Calculated properties

| compound | case | theory | remark | Bader charge of the kicked Si (before the kick) [e] | mean Bader charge of the Ge bonded to it (before the kick) [e] | mean Bader charge of the Si bonded to it (before the kick) [e] |
|---|---|---|---|---|---|---|
| Si0.5Ge0.5(100)-(2×1), with one H on each dimer atom, then modified (added O: 0.8 per nm²) | recoil ejection of SiO from the surface, kick along the outward normal to the group SiO as a whole with ligands that it shared with its neighbours, which has 3 Si-Ge and 1 O-Si bonds to the surface and whose Si lies 2.83 Å below the highest atom, 1.22 nm² cell at 0 K | r2SCAN meta-GGA | Bader's method divides the host's own bonds unreliably | 1.16 | -0.16 | 1.55 |